{"formula": "isolated slab with 7 metal-atom layers built from bulk antipolar Pbca ZrO2 in the (100) orientation", "case": "indexed with a = 10.1 Å, b = 5.3 Å, c = 5.1 Å, no adsorbates", "xc": "PBEsol on r²SCAN+rVV10 geometries", "remark": "not checked against measurements", "unsigned vacuum potential jump ΔV_vac between opposite faces [eV]": 0.19}